{"compound": "Cu1 Hg3 S4", "space_group": "Pmm2", "system": "+1% (010) biaxial strain", "method": "DFT (PBEsol)", "longest distance from S to its first shell of neighbours [Å]": 2.559, "strain normal to the (010) plane [%]": -1.026}
{"compound": "Sc2GaAl2As5", "space_group": "Imm2", "method": "DFT (PBEsol)", "computed smallest direct gap [eV]": 0.981}
{"compound": "In2 N3 Y1", "space_group": "P-3m1", "method": "DFT (PBE)", "remark": "without LO-TO splitting", "highest zone-center phonon [cm-1]": 546}
{"compound": "Hg1 Mg5 S3 Te3", "space_group": "P3m1", "method": "B3LYP", "computed band gap [eV]": 1.58}
{"compound": "S5 Ta1 V1", "space_group": "Pmm2", "method": "DFT (PBE)", "remark": "without LO-TO splitting", "highest zone-center phonon [cm-1]": 608}
{"compound": "C2 Cr1 N2 W3", "space_group": "Fmm2", "system": "+1.2% (001) biaxial strain", "method": "r2SCAN meta-GGA", "density of states within about 0.2 eV of the Fermi level [states/eV per atom]": 0.387, "energy relative to the unstrained cell [meV/atom]": 7.918, "mean in-plane stress, positive in tension [GPa]": 10.53}
{"compound": "Ta2CS", "space_group": "R-3m", "system": "-3.6% biaxial strain in the (10-10) plane, other dimensions held", "method": "DFT (PBEsol)", "density of states within about 0.2 eV of the Fermi level [states/eV per atom]": 0.311, "mean Fermi velocity [10⁵ m/s]": 6.178, "energy relative to the unstrained cell [meV/atom]": 66.16, "mean in-plane stress, positive in tension [GPa]": -23.84}
{"compound": "As3 Ga1 In2", "space_group": "P3m1", "method": "WC", "formation energy [eV/atom]": -0.22}
{"compound": "GeSi2N4", "space_group": "Pm", "system": "-2.4% biaxial strain in the (001) plane", "method": "GFN1-xTB (tight binding)", "electron effective mass [m_e]": 0.96}
{"compound": "Ge1 Si5", "space_group": "C2/m", "system": "-1.5% strain applied along the [001] axis", "method": "DFT (PBE)", "computed band gap [eV]": 0.37}
{"compound": "Ba3 Hf1 O9 Ti2", "space_group": "Amm2", "method": "WC", "remark": "doubtful: it includes the strain energy of another functional's geometry", "formation energy [eV/atom]": -3.26}
{"compound": "S7 Se1 Sn3 Ti1", "space_group": "P3m1", "system": "-2.4% [1-100] uniaxial strain, lateral dimensions fixed", "method": "PBE+D3(BJ)", "energy relative to the unstrained cell [meV/atom]": 5.041, "uniaxial stress, positive in tension [GPa]": -3.051}